Computed values

crystal & symmetry & functional & ΔH_f [eV per atom] \\
\hline
Cu2NiWO5 & C2/m & r2SCAN+U & -1.36 \\